Formula; Space group; System; Theory; Remark; Result
gas-phase Mo(CO)5···Si(OH)(CH3)(OSiH3)2 prereaction complex leading to MoH(OSi(CH3)(OSiH3)2)(CO)5; -; "singlet; second reactant: a molecular model of a silanol beside a methyl; surface modeled: a low-k organosilicate"; PW6B95-D3(BJ)//ωB97X-D3(BJ); not checked against measurements; enthalpy change from the free reactants at 298 K -95.6 kJ mol⁻¹
fcc Rh Σ11 (113)[1-10] symmetric tilt GB with P at the boundary; -; interstitial solute, areal density 1.19 nm⁻²; LAK + Landauer transport; "the same calculation in r2SCAN missed its lab check on pure metals' clean boundaries; may not be converged"; "solute-induced increase in specific grain boundary resistance 0.037 fΩ m²; RA 0.223 fΩ m²; mean probability of electron backscattering at the interface 34.6 %; Landauer G/A 1.553 ×10¹⁵ S/m²"
Σ7 (111) twist grain boundary in diamond-cubic C; -; -; hybrid DFT (HSE06); from thin grains and few k-points, so it can be tenths of an eV off; "computed bandgap 5.68 eV; highest occupied state energy referenced to the bulk valence-band maximum -0.09 eV; lowest unoccupied level relative to the bulk conduction band minimum 0.24 eV"
AlH(N(CH3)3) on Co(0001); -; -; rev-vdW-DF2; -; "shortest Al–Co bond length between adsorbate and surface 2.29 angstrom; shortest H–Co bond length between adsorbate and surface 1.59 angstrom; d_Al–N of the adsorbed species 2.01 angstrom; d_C–N of the adsorbed species 1.49 angstrom; d_Al–H of the adsorbed species 1.88 angstrom"
a-InGaZnO (In:Ga:Zn = 3:1:2); -; "Zn atom (bonded to 4 O; 2.72 Å from the defect) at interstitial H (charge -1; as a hydroxyl; nearest metals Ga at 2.4 Å, In at 2.6 Å, Zn at 2.7 Å, In at 2.7 Å and In at 2.9 Å)"; DFT (r2SCAN); "such values missed their lab check; a learned potential made the glass; metals trap two of the electrons, and in HSE06 such forms are almost never as stable as charge +1; includes a lasting rearrangement of the glass"; "zinc-67 quadrupolar coupling C_Q 20.3 MHz; quadrupole asymmetry parameter η 0.79"
vacant O site in amorphous InGaZnO4 (3 K/ps quench); -; simulation cell of 168 atoms, sample ID 4; DD-PBE0 + transition-state theory with r²SCAN prefactors; "a learned potential made the glass; not checked against measurements"; "lg(D / cm² s⁻¹) at 100 °C for q = +2 -29.4; lg(D / cm² s⁻¹) at 200 °C for q = +2 -23.1; lg(D / cm² s⁻¹) at 300 °C for q = +2 -19.0; lg(D / cm² s⁻¹) at 400 °C for q = +2 -16.2"
MoSi2; No. 139; Ti-on-Mo substitution (Ti_Mo); RPBE + defect scattering theory; "not checked against measurements; only the initial slope, as a whole at.% may add far less; may not be converged with the cell's size"; orientationally averaged specific residual resistivity (dilute limit) 78.4 μΩ cm per at.%
heterostructure with two bcc W(110) leads separated by an hcp Ti(0001) spacer 4 atomic layers thick; -; ordered bottom → top, 15:14:15 lateral supercell, strained ≤1.3%, close-packed directions in parallel; DFT-PBEsol; "the same calculation in r2SCAN missed its lab check; an idealized interface"; adhesion energy per unit area between the Ti and the upper W 5.38 J/m^2
cubic Y2O3; -; B-on-Y substitution (B_Y), at the 8a Wyckoff position with 6 O nearest neighbours, average distance 2.28 Å; r²SCAN with HSE06 band edges; a further charge may be stable; "most positive stable charge state 4 e; lowest value of q among the stable charge states 0.00 e"
a-InGaZnO (In:Ga:Zn = 1:4:1); -; "O atom (bonded to 2 In and 2 Ga; 3.34 Å from the defect) at interstitial H (charge -1; as H on metal; nearest metals In at 1.9 Å, In at 2.0 Å, Zn at 2.8 Å, In at 2.9 Å and Ga at 3.2 Å)"; HSE06 on r²SCAN geometries; "such values missed their lab check; a learned potential made the glass; usually not the lowest form at this charge"; nuclear quadrupole coupling constant C_Q of ¹⁷O -2.99 MHz
SiO2(101) (α-cristobalite, 4.9 single silanols/nm²); -; band of the S-H stretch of SH bonded to Hf (one mode per cell) at the reacting site after the step O-HfCl3* + H2S → O-HfCl2(SH)* + HCl (earlier: HfCl4 binds at O-H and loses Cl as HCl), computational cell 1.6 nm² in area; DFT-PBEsol; the product may have lower forms; mean internuclear distance r of the bonds taking part in the stretch 1.357 angstrom
pristine TiN(100); -; "tricarbonyl(1,3-cyclohexadiene)ruthenium adsorbed on a full inhibitor layer of acetylacetone (enol) (bound by Hacac → C5H7O2* + ½ H2; 3.4 per nm²), 1.78 nm² of surface per supercell"; rev-vdW-DF2//r²SCAN+rVV10; "not checked against measurements; its electronic state is in doubt"; ΔE_ads for the molecularly adsorbed state (negative = stable) -0.45 eV
RbAu4In2; No. 140; r2SCAN-relaxed structure; r²SCAN+SOC; -; "areal ballistic conductance for transport normal to the (001) plane 0.483 ×10¹⁵ S/m²; areal ballistic conductance for transport normal to the (100) plane 0.271 ×10¹⁵ S/m²; areal ballistic conductance for transport normal to the (110) plane 0.265 ×10¹⁵ S/m²; areal ballistic conductance for transport normal to the (101) plane 0.404 ×10¹⁵ S/m²; areal ballistic conductance for transport normal to the (111) plane 0.373 ×10¹⁵ S/m²"
Al(CH3)3 adsorbed on Ru(10-11); -; -; rev-vdW-DF2; some starts fell apart, so it may be short-lived; "shortest Al–Ru bond length between adsorbate and surface 2.57 angstrom; shortest C–Ru bond length between adsorbate and surface 2.23 angstrom; longest Al-C bond length in the adsorbate 2.29 angstrom"
gas-phase dissociative electron attachment e⁻ + RhCp(C2H4) → RhCp⁻ + C2H4; -; -; r²SCAN-D4//ωB97X-D3(BJ); not checked against measurements; thermochemical threshold at 0 K 1.28 eV
pair of neutral Cd and Sn atoms in vacuum; -; lowest-lying electronic state obtained; scalar-relativistic r²SCAN; -; "HOMO level at 0.35 Å separation -4.97 eV; HOMO level at 0.4 Å separation -4.93 eV; HOMO level at 0.45 Å separation -5.34 eV; HOMO level at 0.5 Å separation -6.16 eV; HOMO level at 0.6 Å separation -4.40 eV; HOMO level at 0.7 Å separation -4.11 eV"
polar orthorhombic (Pca21) Hf0.5Zr0.5O2 with La on 3.12% of the cation sites and F on 1.56% of the anion sites; -; stress-free, one quasi-random Zr16Hf15LaO63F cell; DFT (LDA); not checked against measurements; "K_VRH 226 GPa; G_VRH 110 GPa"
elementary step MoO(NH)(OH)* → MoO2(NH)* + H* on β-Mo2N(001) (Mo/N termination); -; -; RPBE//rev-vdW-DF2; this method puts whole depositions too far uphill; ΔE_r (each adsorbed species calculated separately) -0.54 eV
pair of neutral Mg and Ir atoms in vacuum; -; lowest electronic state found, positive when Ir carries the partial positive charge; scalar-relativistic r²SCAN; -; "dipole moment at R = 0.6 Å 2.74 D; dipole moment at R = 0.7 Å 1.62 D; dipole moment at R = 0.8 Å 0.50 D; dipole moment at R = 0.9 Å 0.70 D; dipole moment at R = 1 Å 1.48 D; dipole moment at R = 1.1 Å 2.09 D"
Me-amd* + SiH2* formation from SiH2N(C(CH3)(NCH3))(CH3)* on a (111)-oriented Cu surface; -; Me-amd: N,N'-dimethylacetamidinate; harmonic transition-state theory on r²SCAN+rVV10//rev-vdW-DF2; the same calculation in rev-vdW-DF2 missed its lab check on barriers; "log10(k_1/s⁻¹), forward step, T = 200 °C 5.6; log10(k_1/s⁻¹), forward step, T = 300 °C 6.8; log10(k_1/s⁻¹), forward step, T = 400 °C 7.6; 300 °C reverse rate constant per site at unit coverages, log10(k/s⁻¹) 9.7"
zinc-blende InAs; F-43m; Ca on In's site, charge -1, no free-carrier scattering, 1e20 defects/cm³; r²SCAN + T-matrix and Boltzmann transport; "this method missed its lab check on dopants that give free carriers; the host's gap nearly or wholly closes in this functional"; lattice thermal conductivity at 300 K with defect scattering from the mass difference only 20.1 W m⁻¹ K⁻¹
bare W(110); -; "reaction Mo(CO)6 → Mo(CO)5* + CO* at a full inhibitor layer of iodoethane (bound by EtI → C2H4* + I* + ½ H2; 2.7 per nm²), 1.48 nm² cell"; rev-vdW-DF2//r²SCAN+rVV10; "not checked against measurements; the inhibitors move aside, over an unknown barrier"; ΔE, separated reactants → adsorbed products -0.95 eV
the gas-phase dissociative ionization e⁻ + CCl2Br → CCl2⁺ + Br + 2 e⁻; -; -; ωB97M-V//ωB97X-D3(BJ); not checked against measurements; thermochemical threshold at 0 K 11.28 eV
a shorted capacitor of tetragonal (P4mm) PbTiO3 (001) between SrO-ended SrRuO3(001) electrodes; -; 17 cation planes thick, ending in TiO2, cubic perovskite SrRuO3 strained to fit the film, abrupt single-domain model, with Hf in place of all the outermost cations at its top interface, at the bottom electrode; PBEsol with a finer k-mesh on r²SCAN+rVV10 geometries; "the same calculation in r2SCAN+rVV10 missed its lab check; sensitive to spin; a band edge is near the Fermi level in r2SCAN+rVV10, so carriers may spill into the film; carriers spilled into the film in r2SCAN+rVV10, so barriers and fields reflect a pinned band edge, not the interface; includes any change in the interface's bonding"; n-type SBH difference between polarization states (away from minus toward the electrode) 1.55 eV